DFT results

At the r²SCAN+rVV10 level, a neutral N atom on Si's site in H-terminated Si(111) (1.15 nm² surface cell) shows a mean length of the N atom's bonds to the host (in the eighth atomic layer) of 1.85 Å and an average N bond length to host neighbours in the surface layer, that site's H removed of 1.86 angstrom.